First-principles data

Ac2ZnCrO6 (space group P4/mmm) by r2SCAN+U → average volume per atom 12.4 Å^3/atom
Zr3Ir2Sn3 (space group P-62m) by r²SCAN → average volume per atom 20.2 Å^3/atom
BaNiSn2 (space group Cmmm) by r²SCAN → average volume per atom 26.4 Å^3/atom
Sc2Sn (space group Cmcm) by r²SCAN → average volume per atom 22.8 Å^3/atom
Ca2Ag (space group P-62m) by r²SCAN → average volume per atom 30.6 Å^3/atom
Na3OsCl8 (space group C222) by r2SCAN+rVV10 → average volume per atom 26.4 Å^3/atom
Pb2Cu(PO4)2 (space group C2/m) by r²SCAN → average volume per atom 14.7 Å^3/atom
CaGaIrO6 (space group P-31c) by r²SCAN → average volume per atom 12.5 Å^3/atom
BaMgIr (space group P4/nmm) by r²SCAN → average volume per atom 25.3 Å^3/atom
Cs2Li2P2S6 (space group C2/m) by r2SCAN+rVV10 → average volume per atom 26.9 Å^3/atom
Cd4TeSeS2 (space group I-42m) by r2SCAN+rVV10 → average volume per atom 28.1 Å^3/atom
Ac2HgO4 (space group C2/m) by r²SCAN → average volume per atom 19.6 Å^3/atom
Sm2BiHO (space group I-4m2) by r²SCAN → average volume per atom 19.7 Å^3/atom
La2ZrIr4Ga3 (space group P-4m2) by r²SCAN → average volume per atom 19.8 Å^3/atom
BaCu2CrS4 (space group I222) by r²SCAN → average volume per atom 22.6 Å^3/atom
Na7U5Si4O24 (space group P-1) by r2SCAN+U → average volume per atom 13.9 Å^3/atom
ScPtAs (space group F-43m) by r²SCAN → average volume per atom 19.2 Å^3/atom
CsPuMo2O8 (space group P-3m1) by r2SCAN+U → average volume per atom 22.1 Å^3/atom
Mg8Ir2Bi3 (space group Cmmm) by r²SCAN → average volume per atom 22.9 Å^3/atom
K4CdBr6 (space group R-3c) by r2SCAN+rVV10 → average volume per atom 32.3 Å^3/atom
CaPd4In2Al (space group R-3m) by r²SCAN → average volume per atom 18.0 Å^3/atom
NiPt2Ag (space group R-3m) by r²SCAN → average volume per atom 14.8 Å^3/atom
Tb2Ni3B6 (space group Cmmm) by r²SCAN → average volume per atom 10.5 Å^3/atom
Nb5Mo4Au (space group P4/mmm) by r²SCAN → average volume per atom 17.0 Å^3/atom